precursor complex for the gas-phase TaBr5 + SiCl2 → Ta(SiBrCl2)Br4 insertion, singlet state
functional: ωB97X-D3(BJ)
length of the Ta–Br bond that is cleaved in the reaction: 2.48 Å
tantalum-bromine bond order from Mayer analysis for the bond that the reaction breaks: 1.10
distance between the Ta and Si atoms that become bonded in the reaction: 2.68 Å
MBO of the Ta–Si bond that forms in the reaction: 0.67
distance between the Si and Br atoms that become bonded in the reaction: 3.34 Å
MBO of the Si–Br bond that forms in the reaction: 0.03

entrance complex for the TaBr4 + CH3Br abstraction channel of the gas-phase TaBr5 + CH3 reaction, multiplicity: doublet
functional: ωB97X-D3(BJ)
length of the Ta–Br bond that is cleaved in the reaction: 2.46 Å
tantalum-bromine bond order from Mayer analysis for the bond that the reaction breaks: 1.16
distance between the C and Br atoms that become bonded in the reaction: 3.31 Å
MBO of the C–Br bond that forms in the reaction: 0.00